At the transition-state theory on optB88-vdW//r²SCAN+rVV10 (no better than guessing on published processes) level, the initial uptake of (benzene)(1,3-cyclohexadiene)ruthenium after the inhibitor (dimethylamino)trimethylsilane (100 Pa; a full layer wherever it stays) on bare Ru(0001) versus methylated amorphous SiO2 (a model of SiOCH), with 2.8 Si-CH3 and 1.4 OH per nm² (precursor at 10 Pa) (remark: r2SCAN+rVV10 missed its lab check on sticking probabilities; first steps on ideal surfaces, not a film's selectivity; one patch of a glass that a learned potential made; the slab may have a lower form; this approach missed its lab check on selectivity; uptake on Ru(0001) may be too high; uptake on SiOCH may be too low) shows a log10 of the uptake rate on Ru(0001) over that on SiOCH (150 °C) of 15.4.